Simulation summary

CaIr$_2$SiP (I4mm, no. 107) by HISS (remark: without LO-TO splitting) => highest-frequency Γ mode without LO–TO splitting 502 1/cm
Rh$_4$Ga$_3$Ge (P4/mmm, no. 123) by SevenNet-l3i5 (machine-learned potential) => softest optical mode frequency at q = 0 (negative if unstable) 30.42 1/cm
Sc$_3$InN$_4$ (I4/mmm, no. 139), at 4.5 gigapascals by r²SCAN => lattice parameter a 4.516 Å, unit-cell parameter c 9.059 Å, mass per unit volume 5.497 g/cm³, mean nearest-neighbor separation 2.232 Å, minimum first-shell distance around N 2.188 Å, longest N–neighbour distance in the first coordination sphere 2.341 Å
BaSrSbF (P4/nmm, no. 129), at the lattice parameters of BaSrBiF by r2SCAN+D4 => softest optical mode frequency at q = 0 (negative if unstable) 27.73 1/cm, mean electronic dielectric constant ε$_∞$ 5.870, mean long-wavelength refractive index 2.423
HfTi$_3$CN (Amm2, no. 38) by DFT-LDA => calculated E$_{gap}$ 0.00 eV
Ca$_3$PbS$_4$ (P4/mmm, no. 123) by HSE => calculated E$_{gap}$ 1.75 eV
SiGe$_5$Sb$_8$ (Cc, no. 9) by r²SCAN => mean distance d$_{avg}$ of the 3 nearest atoms from the Sb site 2.700 Å
ScZnGa$_2$ (R-3m, no. 166) by HSE (remark: doubtful: it includes the strain energy of another functional's geometry) => formation enthalpy -0.34 eV per atom
LaPd$_2$Ga (R-3m, no. 166) by PET-OMat-S (machine-learned potential) (remark: without LO-TO splitting) => highest-frequency Γ mode without LO–TO splitting 179 1/cm
RuCd$_2$ (P4/mmm, no. 123) by r²SCAN => mass per unit volume 8.543 g/cm³, mean nearest-neighbor separation 2.753 Å, lattice parameter a 4.702 Å, unit-cell parameter c 2.865 Å, mean distance d$_{avg}$ of the 10 nearest atoms from the Cd site 3.004 Å
HfZrMoZn (P4mm, no. 99) by r²SCAN => intrinsic resistivity at 300 K 31.2 μΩ cm
V$_4$SiC$_2$P (P-6m2, no. 187) by HSE => density of states within about 0.2 eV of the Fermi energy 0.365 states/eV per atom
Bi$_2$ScAlO$_6$ (R3, no. 146), (0001) biaxial strain, ε = +0.75% by r2SCAN+D3(BJ) => ε$_s$ 44.6
TlHfS$_2$Cl (P2$_1$/m, no. 11), under uniaxial strain of +3% in the [010] direction, other dimensions fixed by r²SCAN => softest optical mode frequency at q = 0 (negative if unstable) 24.60 1/cm, mean electronic dielectric constant ε$_∞$ 5.702, mean long-wavelength refractive index 2.388
Pb$_2$Zn$_2$S$_3$Te (P3m1, no. 156) by MACE-MPA-0 (machine-learned potential) => volume per atom 28.6 Å³/atom
Hf$_2$Pt$_2$GeSn (R3m, no. 160) by GGA-PBEsol => ε$_s$ 20.4